Calculated properties

Compound, Symmetry, Case, Theory, Remark, Result
tetragonal Bi₃Pd₁₂Pt, P4/mmm, "neutral Pt on the Pd site (PtPd) (site 3 of 5), 32-atom supercell, elemental reference states", r²SCAN+SOC, doubtful: it includes the strain energy of another functional's geometry, energy of formation 0.43 eV
orthorhombic GaAlSrS₄, I222, -, DFT-HSE06, -, theoretical density 3.119 g/cm³; average nearest-neighbor distance 2.392 Å; a 5.929 Å; cell parameter along the b axis 7.459 Å; lattice parameter c 7.524 Å; Al–neighbour distance averaged over the 4 closest atoms 2.258 Å
triclinic Ga₅AlN₅P, P1, -, DFT-PBEsol, -, median optical transition energy 6.271 eV; energy relative to the composition-weighted average of Al₆N₅P and Ga₆N₅P in their R3 forms 5.522 meV per atom
Pd4Te, Fdd2, -, DFT-PBEsol, -, cell volume per atom 16.0 Å³/atom
La2RhNiB2N2, P-4m2, "neutral Ni vacancy, 32-atom cell", TM, -, density of electronic states g(E) within roughly 0.4 eV on either side of the Fermi level 0.339 states/eV per atom
hexagonal Sn₃PdLa₃Ge₂, P-62m, "(10-10) surface, film thickness 6.6 Å", PET-MAD-S 1.6 (machine-learned potential), -, E_surf 0.75 J m⁻²
Au2AgZn4, R-3m, "(10-11) surface, 3.7 Å film", HSEsol, -, density of electronic states g(E) within roughly 0.2 eV on either side of the Fermi level 0.249 states/eV per atom
PtZn3, I4/mmm, "(100) surface, 5.7 Å film", DFT-r2SCAN, doubtful, density of electronic states g(E) within roughly 0.2 eV on either side of the Fermi level 0.268 states/eV per atom